We ran r²SCAN + SOC on CuC5NH3I4 in P-1, triclinic and found that its spin splitting of the valence band is 0.00 meV, its valence-band spin-splitting strength αv is 0.00 eV Å, its spin splitting ΔCB is 0.00 meV and its SOC-induced spin-splitting parameter α (conduction band) is 0.00 eV Å.